Simulation summary

yttrium scandium indium nitride YScInN3 (Pmmn), (0 1 0) surface plane, d_slab = 7.1 Å / r²SCAN / calculated band gap Eg: 1.60 eV
SrZn2, (10-11) film, about 14 Å thick, with Ba for the outermost Sr / HISS / calculated band gap Eg: 0.00 eV
Sr3SeTe2 (Immm), (0 0 1) surface plane, d_slab = 13.8 Å / HSE06 / calculated band gap Eg: 2.24 eV
MnNi5 (Cmmm) / HSEsol / calculated band gap Eg: 0.00 eV